SevenNet-0+D3(BJ) (machine-learned potential) predicts that the Ti_Bi defect (site 2 of 3) in InBi3Se6 [Cm] (1 in 9) has a substitution energy of -1.9 eV.
r2SCAN+rVV10 gives the As_Se defect (site 3 of 3) in Zn5Mg3S5Se3 [Pm] (1 in 6) a substitution energy of 2.4 eV.
hybrid DFT (HSE06) predicts that the Pb_In defect (6-fold site) in BiIn2Se4 [Imma] (1 in 8) has a substitution energy of -0.3 eV.
MS-PBEl predicts that Nb substituting for Hf in Be2Hf [P6/mmm] (1 in 12) (remark: doubtful: it includes the strain energy of another functional's geometry) has a substitution energy of 0.0 eV.
r2SCAN+rVV10 gives the In_Sn defect in Sn2Ca6NS [Fm-3m] (1 in 8) (remark: doubtful: it includes the strain energy of another functional's geometry) a substitution energy of 1.0 eV.
WC predicts that Hf substituting for Y in YSc2 [P-3m1] (1 in 9) (remark: doubtful: it includes the strain energy of another functional's geometry) has a substitution energy of 0.2 eV.
MS2 gives the In_Al defect (9-fold site) in Al3Ru [P42/mnm] (1 in 24) (remark: doubtful: it includes the strain energy of another functional's geometry) a substitution energy of 0.6 eV.
PET-OMat-S (machine-learned potential) predicts that the P_N defect in zinc blende boron nitride (1 in 27) has a substitution energy of 6.8 eV.
hybrid DFT (HSE06) predicts that the Hg_Au defect in AuPt3Sr2Si4 [P-4m2] (1 in 4) has a substitution energy of 0.7 eV.
DFT (r2SCAN) predicts that the Hf_Sc defect (10-fold site) in FeSc3Si3 [C2/m] (1 in 18) has a substitution energy of -0.1 eV.
DFT (r2SCAN) predicts that the As_Si defect in D88 pentavanadium trisilicide (1 in 12) has a substitution energy of 0.2 eV.
hybrid DFT (HSE06) predicts that the Ba_La defect in Cu3PdLa2As4 [P-4m2] (1 in 8) has a substitution energy of 1.1 eV.